DFT results

ZrO2 in the tetragonal P42/nmc structure with Ag replacing 6.25% of the cations, charge-balanced by vacancies on 4.69% of the O sites, zero stress, one Zr30Ag2O61 special quasirandom structure (SQS) by r²SCAN+rVV10 => average dynamical charge of Ag, Born (transverse) 1.30 e, average dynamical charge of Zr, Born (transverse) 5.40 e, average dynamical charge of O, Born (transverse) -2.70 e